We ran r2SCAN with spin–orbit coupling on alpha-Zr (space group P6$_3$/mmc) (r2SCAN structure) and found that its ρλ along the a axis at constant λ is 16.5 ×10⁻¹⁶ Ω m², its ρ₀λ product along c (constant mean free path approximation) is 11.7 ×10⁻¹⁶ Ω m² and its ρλ product (constant mean free path, from the direction-averaged conductivity) is 14.5 ×10⁻¹⁶ Ω m².
We ran rev-vdW-DF2 on the reaction Ru(EtCp)(dmpd)(g) + 28 N2O(g) → Ru(s) + 14 CO2(g) + 10 H2(g) + 28 N2(g) (dmpd: 2,4-dimethylpentadienyl) (remark: this method missed its lab check, putting depositions too far uphill) and found that its electronic energy change of the reaction, ΔE is -62.02 eV, its reaction free energy at 200 °C with each gas at 1 bar is -80.36 eV, its reaction free energy at 300 °C with each gas at 1 bar is -83.55 eV and its reaction free energy at 400 °C with each gas at 1 bar is -86.82 eV.
We ran vdW-DF2 on clean NiSi(010) with adsorbed NH$_2$, face indexed in Pnma with b the shortest axis (coverage 0.89 per nm², intact) (remark: the thin slab distorts; the surface is metastable, as it has a lower form) and found that its shortest adsorbate–surface N–Si distance is 1.74 Å.
When an O atom (bonded to 2 In, 1 Ga and 1 Zn; 3.51 Å from the defect) at interstitial H (charge -1; as H on metal; nearest metals Zn at 1.6 Å, In at 2.0 Å, Zn at 3.0 Å, Ga at 3.1 Å and Zn at 3.2 Å) in non-crystalline In–Ga–Zn oxide with [In]:[Ga]:[Zn] = 5:1:6 is calculated with LAK on r2SCAN geometries (remark: such values missed their lab check; a learned potential made the glass; usually not the lowest form at this charge), the ¹⁷O quadrupolar coupling constant C_Q is 1.12 MHz.
When an isolated neutral B–Sr atom pair (lowest electronic state found, relative to the separate atoms) is calculated with scalar-relativistic LDA (remark: not checked against measurements), the interaction potential at an internuclear distance of 1.5 Å is 4.953 eV, the interaction potential at an internuclear distance of 1.6 Å is 3.206 eV, the interaction potential at an internuclear distance of 1.8 Å is 1.031 eV, the interaction potential at an internuclear distance of 2 Å is -0.572 eV and the interaction potential at an internuclear distance of 2.2 Å is -1.315 eV.
We ran ωB97M-V//ωB97X-D3(BJ) on the dissociation of gaseous NH$_3$⁺ into NH$_2$ and H⁺ (remark: not checked against measurements) and found that its 0 K dissociation energy is 7.87 eV.
We ran RPBE on r2SCAN+rVV10 geometries on one Ti atom on free-standing monolayer graphene with a single C vacancy at 6% biaxial stretching (remark: the same calculation in r2SCAN+rVV10 missed its lab check) and found that its E$_{bind}$ at the most favourable binding site, free-atom reference, positive when bound is 8.75 eV, its ΔE$_{TS}$ for atom permeation, referenced to the gas-phase atom is -6.70 eV, its energy at the global minimum site vs. adatom on the pristine sheet is -6.87 eV and its energy difference between the penetration transition state and an adatom on the pristine sheet, positive if the transition state is higher is -4.82 eV.
We ran RPBE//rev-vdW-DF2 on the reaction Ti(C6H6)2* → Ti(cyclo[CCHCHCHCHCH])(C6H6)* + H* on Si-terminated C49-TiSi2(021) (axes a < c < b) and found that its energy of the activated complex relative to the reactant in the gas phase is 1.23 eV.
When polar orthorhombic (Pca21) Hf0.5Zr0.5O2 with Dy on 6.25% of the cation sites and compensating vacancies on 1.56% of the O sites (stress-free, one quasi-random Hf15Zr15Dy2O63 cell) is calculated with r2SCAN+rVV10 (remark: not checked against measurements), the unit-cell dimension a is 5.265 Å, the b-axis lattice constant is 5.056 Å and the unit-cell parameter c is 5.092 Å.
We ran RPBE on Co substituting for Al at the Σ3 (112)[1-10] symmetric tilt grain boundary in CsCl-type RuAl (1.15 solute atoms per nm²) (remark: not checked against measurements) and found that its ΔE$_{seg}$, most stable site, referenced to the like site in bulk RuAl (negative for binding) is -0.45 eV.
When an O atom (bonded to 1 In, 1 Ga and 2 Zn; 3.51 Å from the defect) at interstitial H (charge +1; as a hydroxyl; nearest metals In at 2.6 Å, In at 2.6 Å, Ga at 2.8 Å, Zn at 3.1 Å and In at 3.1 Å) in underdense amorphous InGaZnO$_4$ of density 5.53 g/cm³ is calculated with r²SCAN (remark: not checked against measurements; a learned potential made the glass; includes a lasting rearrangement of the glass; without the cell's charged background, about 0.2 eV higher per unit of positive charge; with the core hole its sign may differ), the initial-state ΔBE(O 1s) vs. the O mean in the defect-free film is 0.49 eV and the O 1s binding energy shift in the initial-state approximation, relative to the same atom without the defect is -0.02 eV.
When an O vacancy (charge +1; the missing O was bonded to 1 In and 2 Ga; nearest metals Ga at 1.7 Å, Ga at 1.7 Å, In at 2.6 Å, In at 3.6 Å and In at 3.9 Å) in a-InGaO (In:Ga = 1:1) is calculated with HSE06 on r2SCAN geometries (remark: not checked against measurements; a learned potential made the glass; this form is never the stable one in HSE06), the overall ESR hyperfine broadening from In, Ga and H nuclei (standard deviation σ) is 63.0 mT, the RMS field spread σ$_B$ of the whole In, Ga and H EPR hyperfine pattern about its center of gravity (largest single-nucleus contribution excluded) is 28.9 mT and the PR_spin (fraction of cell, ≈180 atoms) is 0.039.
We ran HISS + one-dimensional multiphonon theory with HSE06 coupling on a Hf vacancy (V$_{Hf}$) in hafnon (HfSiO$_4$) (net spin 1 μB at charge -3 and 0 μB at charge -4) (remark: one charge is never the lowest (negative U); the carrier changes its orbital on the way; from an extrapolated curve; other routes probably dominate; near or past the s-wave limit, so it only shows fast capture; such values missed their lab check badly, and real capture can be far faster) and found that its direct NMP hole capture cross section, 300 K, charge state -4 is 2.2e-14 cm².
When Mo–CH$_2$CHCH$_2$ bond cleavage in adsorbed Mo(CH$_2$CHCH$_2$), giving Mo* + CH$_2$CHCH$_2$*, on Mo(111) is calculated with r2SCAN+rVV10//rev-vdW-DF2 (remark: the same calculation in rev-vdW-DF2 missed its lab check), the activation energy from the adsorbed reactant is 0.69 eV.
When a surface Hf atom (bonded to 6 O, and to N of the adsorbate; 1.9 Å below the adsorbate-free surface's top heavy atom) beside intact adsorbed aniline on monoclinic HfO$_2$($\bar{1}$11) hydroxylated to 2.3 bridged and 2.3 terminal OH groups/nm² (coverage 0.76 per nm²) is calculated with HSE06 ΔSCF on r2SCAN+rVV10 geometries (remark: its lab check passed, but had no case like this; less sure for a transition metal in a compound), the Hf 4f7/2 CLS relative to the substrate component is -0.30 eV.
When the gas-phase dissociative ionization e⁻ + HfCl4(C2H4) → HfCl4⁺ + C2H4 + 2 e⁻ is calculated with PBE0-D3(BJ)//ωB97X-D3(BJ) (remark: not checked against measurements), the 0 K thermochemical threshold energy is 11.44 eV.
When a complex of a substitutional Au dopant and a substitutional Te dopant (Au$_{Si}$–Te$_{Si}$) in Si (net spin 2 μB at charge +1 and 1 μB at charge 0) is calculated with HSE06 (remark: the spin is unsure), the total mass-weighted distortion ΔQ (+1/0) is 2.63 amu^½ Å and the largest single-atom relaxation between charge states +1 and 0 is 0.13 Å.
We ran HISS on V_O with added H near the a-Al$_2$O$_3$/a-InGaZn$_4$O$_7$ interface (0.2 Å into the amorphous InGaZn4O7 from interface 2) (remark: one site in one model; shallow levels aren't counted; the passivant doesn't stay bonded at the defect; includes a wider rearrangement of the stack) and found that its lowest-formation-energy charge state with the Fermi level at the valence band edge of amorphous InGaZn$_4$O$_7$ is 3 e and its stable charge q with the Fermi energy at the amorphous InGaZn$_4$O$_7$ conduction-band edge is 1 e.
When a Li interstitial defect (Li$_{i}$) in Ge (charge +1, no free-carrier scattering) is calculated with HSE06 (partly with r2SCAN force constants) + T-matrix and Boltzmann transport (remark: the same calculation in r2SCAN missed its lab check on dopants that give free carriers), the 300 K lattice thermal conductivity at a defect density of 1E17 cm-3 is 66.5 W/mK, the κ$_{lat}$(300 K) at a defect concentration of 1×10¹⁸ cm⁻³ is 66.4 W/mK, the lattice thermal conductivity (LTC) with 1 × 10^19 defects/cm^3 at room temperature is 65.6 W/mK, the lattice contribution to the thermal conductivity at room temperature with 1 × 10²⁰ defects per cm³ is 59.7 W/mK and the κ$_L$ at room temperature with 1 × 10²¹ defects/cm³ is 43.1 W/mK.
We ran r²SCAN on W_In with added H near the a-HfO$_2$/a-In$_3$GaZn$_2$O$_8$ interface (3.0 Å into the amorphous In3GaZn2O8 from interface 1) (remark: one site in one model; shallow levels aren't counted; the passivant doesn't stay bonded at the defect) and found that its lowest-formation-energy charge state across the whole amorphous In$_3$GaZn$_2$O$_8$ band gap is 4 e.
We ran r2SCAN with spin–orbit coupling + Boltzmann transport with a constant mean free path on PtLuP (space group P$\bar{6}$m2) (r2SCAN structure) (remark: the same calculation in r2SCAN missed its lab check; the lattice has imaginary phonons at 295 K in one or more functionals) and found that its Hall carrier concentration n$_H$ at 295 K (from the magnitude of the mean R$_H$) is 2.18 ×10²² cm⁻³ and its Hall mobility per nanometre of carrier mean free path (T = 295 K) is 1.78 cm2/V·s.
We ran r2SCAN with semicore states on an O atom (bonded to 2 Ga and 1 Zn at 1.81 to 1.99 Å) (the 3rd highest in coupling of 3 such) in amorphous Ga-Zn oxide (Ga:Zn = 2:1) (defect-free, quenched sample 1) (remark: such values missed their lab check; a learned potential made the glass) and found that its ¹⁷O quadrupolar coupling constant C_Q is 5.39 MHz.
We ran r²SCAN on O-site As (As$_{O}$) in alpha-Ga$_2$O$_3$ (space group R$\bar{3}$c) (charge -1) and found that its As displacement from the ideal lattice site is 0.07 Å.
We ran RPBE on the Ta vacancy on Si/Ta-terminated CuAl2-type Ta2Si(101) (ideal cut, lowest-energy termination) (remark: not checked against measurements; uses lower magnetic states in which it wasn't relaxed; this ideal face wouldn't be stable in equilibrium) and found that its ΔE$_f$^eff vs. stoichiometric bulk at 300 °C is 0.07 eV.